The point defect Os$_{\mathrm{Ti}}$ in rutile titanium(IV) oxide (total magnetization (μB): 3 for q = +1, 2 for q = 0) was studied in HISS (remark: depends on the cell's size; the host also self-traps holes; such values missed their lab check), where its emission width at 0 K (hole capture at charge 0) equals 0.60 eV.
Within r²SCAN on HSE06 geometries, interstitial Rh in wurtzite GaN [P63mc] (charge 0, spin 1/2, about C1 symmetry, nucleus: Ga with 3 N at 1.87 to 2.23 Å and 1 Rh at 2.21 Å, 2.21 Å from the atom with the most spin) (remark: the isotropic part lacks core polarization; in a test radical the isotropic part was over 25% off the all-electron value) is found to have an isotropic ⁶⁹Ga hyperfine coupling a of 65.6 MHz and an axial ⁶⁹Ga hyperfine coupling b (A∥ = a + 2b) of 3.84 MHz.
a V_N carrying 2 extra H atoms near the Si$_3$N$_4$ interface with the polar faces of Al$_{0.25}$Ga$_{0.75}$N (1.2 Å into amorphous Si$_3$N$_4$ from interface 1 (metal-polar Al$_{0.25}$Ga$_{0.75}$N(0001)/Si$_3$N$_4$)) was studied in DFT-r2SCAN (remark: one site in one model; shallow levels aren't counted; the defect moves or rebonds away from this site), where its stable charge with the Fermi level at the VBM of Al0.25Ga0.75N equals 3 e and its stable charge with the Fermi level at the CBM of Al0.25Ga0.75N equals -1 e.
Cleavage fracture on a (100) plane decorated with Pd_Mo substitutional defects in molybdenum [Im$\bar{3}$m, no. 229] (palladium sheet concentration 2.52/nm², equivalent to 1 in every 4 primitive planar cells, neutral supercell, split at an interlayer distance of 1.58 Å) was studied in DFT-r2SCAN (remark: not checked against measurements; r2SCAN probably overstates the clean faces' magnetism), where its change in the rigid work of separation per Pd atom (from the pure crystal's) equals -2.51 eV, its peak traction (in rigid separation) equals 37.3 GPa and its relative change in the peak traction (from the pure crystal's) equals -13.0 %.
Within transition-state theory on HSE06-D3(BJ)//r²SCAN+rVV10, the reaction InMe2* → InMe* + Me* (further dissociation; following InMe3 → InMe2* + Me*; the grafted In is bonded to two O of the surface) on clean w-ZnO(10$\bar{1}$0) (1.34 nm² surface cell) (remark: not checked against measurements) is found to have a log10 of the rate constant of crossing the barrier in s⁻¹ (100 °C) of 1.8, a log10 of the rate constant of crossing the barrier in s⁻¹ (200 °C) of 4.3, a log10 of the rate constant of crossing the barrier in s⁻¹ (300 °C) of 5.9 and a log10 of the rate constant of crossing the barrier in s⁻¹ (400 °C) of 7.1.
Within HSE06 on r²SCAN geometries, an O atom (bonded to 2 In and 2 Zn; 3.71 Å from the defect) at interstitial H (charge -1; as a hydroxyl; nearest metals Zn at 2.5 Å, Zn at 2.6 Å, Zn at 2.7 Å, Zn at 2.7 Å and In at 2.9 Å) in amorphous In-Zn oxide (In:Zn = 1:3) (remark: such values missed their lab check; a learned potential made the glass; it may ionize in a larger cell; metals trap two of the electrons, and in HSE06 such forms are almost never as stable as charge +1; includes a lasting rearrangement of the glass) is found to have a quadrupole coupling C_Q of ¹⁷O of -2.53 MHz.
Within harmonic transition-state theory on RPBE//rev-vdW-DF2, SiCl$_4$* → SiCl$_3$* + Cl* on Ta-precovered, Si-terminated TaSi$_2$(10$\bar{1}$2) (17.7 Ta/nm²) (surface cell area 1.53 nm²) (remark: the surface itself rearranges; an adsorbed state may be short-lived; it may split as it lands; the layer has a lower arrangement that the search missed; the path may rise further; only an estimate, as no saddle converged; may be too fast, as any rise to the separated fragments isn't counted; further bonds break past the saddle; the reactant is unbound in this method, so this means little) is found to have a log10 of the forward rate constant in s⁻¹ (200 °C) of 11.9, a log10 of the forward rate constant in s⁻¹ (300 °C) of 12.0 and a log10 of the forward rate constant in s⁻¹ (400 °C) of 12.2.
Within DFT-PBEsol, interstitial V next to a vacancy of Co in CoSi2 [Fm-3m] (in a hole beside the vacant site) (remark: not checked against measurements) is found to have a formation energy relative to that of V on Co's site of -1.44 eV, a formation energy relative to that of V's most stable site (extreme Co-rich limit, where a native defect costs no energy) of 1.34 eV, a formation energy relative to that of V's most stable site (extreme Si-rich limit, where a native defect costs no energy) of 0.49 eV and a formation energy relative to that of V's most stable site (chemical potentials midway between their two extremes) of 0.91 eV.